{"compound": "B3 ZnO", "system": "ε_[001] = +2.4%, uniaxial", "method": "PBEsol", "calculated direct gap E_g,dir [eV]": 0.544, "experiment": "unstrained ZnO (zinc blende, F-43m): band gap = 3.27 eV"}
{"compound": "Mg₆GeO₈", "space_group": "Fm3̄m", "system": "at 12 GPa", "method": "evGW0@r2SCAN", "calculated direct gap E_g,dir [eV]": 8.044}
{"compound": "Al₅In₂Sb₄As₃", "space_group": "R3m", "method": "HSE06", "calculated direct gap E_g,dir [eV]": 1.018, "directional harmonic mean hole mass ⟨1/m_h*⟩⁻¹ [m_e]": 0.191}
{"compound": "C₃S₂", "space_group": "Cmce", "method": "r2SCANh", "calculated direct gap E_g,dir [eV]": 2.892}
{"compound": "Ag2ZnSnS4", "space_group": "I-42m", "method": "HSE06", "calculated direct gap E_g,dir [eV]": 1.397}
{"compound": "AgBiSTe", "space_group": "R3m", "method": "HSE06", "calculated direct gap E_g,dir [eV]": 1.792}
{"compound": "Pb₃CdS₃Se", "space_group": "R3m", "method": "WC", "calculated direct gap E_g,dir [eV]": 1.298}
{"compound": "Ca₂BaAs₂", "space_group": "P3̄m1", "method": "HSE06", "calculated direct gap E_g,dir [eV]": 2.256}